Simulation summary

* clean Cu(100), surface Cu atom (bonded to 8 Cu, and to Si of the adsorbate; level with the adsorbate-free surface's top heavy atom; one of 2 alike) beside reacted Si2Cl6 (split into Cl5Si2 (on Cu) and Cl (on Cu)), adsorbate coverage of 0.99 per nm²: r²SCAN on r²SCAN+rVV10 geometries (remark: other products may be lower) Cu Bader charge (ground state) -0.03 e, Bader atomic charge q(Cu) in the core-hole final state, hole charge counted 0.45 e, range of initial-state Cu 2p3/2 core-level shifts among like atoms (max − min) 0.28 eV